Task: estimate the DFT (r2SCAN) result for LaScTl2Se4 in P2/m.
Answer: cell parameter a 7.272 Å, unit-cell parameter b 4.191 Å and unit-cell edge length c 8.060 Å

Task: estimate the MACE-MPA-0 (machine-learned potential) result for Fe5Ni3B4 in Amm2.
Answer: volume 8.9 A^3/atom

Q: What does DFT (r2SCAN) give for Sr2AuZn5 in P21/m?
A: The cell parameter a is 4.471 Å, the unit-cell parameter b is 9.200 Å and the unit-cell edge length c is 8.660 Å.

Q: What does PBEsol+DMFT give for Ti2ZrMoSe8 in C2/m?
A: The largest long-lived d-shell local moment in the paramagnetic state is 1.186 μB and the largest instantaneous d-shell magnetic moment is 2.102 μB.

Task: estimate the hybrid DFT (HSE06) result for the (110) surface plane of YInBi2 in P4/mmm (5.9 Å slab).
Answer: calculated band gap E_g 0.00 eV

Q: What does hybrid DFT (HSE06) give for the (101) surface plane of Y5Pd4In in P4/mmm (13.7 Å slab)?
A: The work function is 3.65 eV.

Q: What does MACE-MPA-0+D3(BJ) (machine-learned potential) give for a 2D sheet of YSiTe3 in P-31m (2-layer)?
A: The energy of cleavage is 0.40 J/m².

Task: estimate the DFT (r2SCAN) result for the (100) surface plane of ordered SnS0.2Se0.8 in C2/m (12.1 Å slab).
Answer: electron affinity (EA) 3.99 eV

Task: estimate the MACE-MPA-0 (machine-learned potential) result for the Zn_Pt defect (next to 2 Pt, 4 Si, 4 Ti and 2 Zr) in ordered Zr0.5Ti0.5PtSi in Pmc2_1 (site fraction 1/8).
Answer: ΔE_sub 1.81 eV

Q: What does DFT-PBEsol give for Al substituting for Sn (5-fold site) in Ba2Ag4InSn3 in C222 (1 in 9)?
A: The N(E) within ~0.4 eV of E_F is 0.506 states/eV per atom.

Task: estimate the DFT-PBEsol result for the Sb_Ge defect in SrMg2Zn2Ge2 in R-3m (site fraction 1/8).
Answer: N(E) within ~0.4 eV of E_F 0.283 states/eV per atom

Q: What does DFT-PBEsol give for the (10-10) surface plane of EuHgPb in P6_3mc (4.3 Å slab)?
A: The maximum spin magnetic moment on a single atom is 6.990 μB.

Task: estimate the SOGGA result for Sr3ZnN in Pm-3m.
Answer: N(E) within ~0.4 eV of E_F 0.769 states/eV per atom

Q: What does DFT (r2SCAN) give for the V_Ca (q = 0) defect (next to 4 Ba, 6 Ca and 2 Sr) in Ba3Sr3Ca8 in P-1 (relative to the pure elements, supercell of 28 atoms)?
A: The ΔE_f is 1.09 eV.

Q: What does hybrid DFT (HSE06) give for the (001) surface of InTaO4 in C2/m (19.9 Å film)?
A: The mean nearest-neighbour distance is 1.933 Å, the distance between the top and bottom atomic planes of the slab is 19.90 Å and the minimum atomic pair distance r_min is 1.709 Å.

Q: What does DFT (r2SCAN) give for ordered Ta0.5Nb0.5AsSe in C2/c?
A: The mean Ta–neighbor distance (9 nearest neighbors) is 2.745 Å and the mean Nb–neighbor distance (9 nearest neighbors) is 2.753 Å.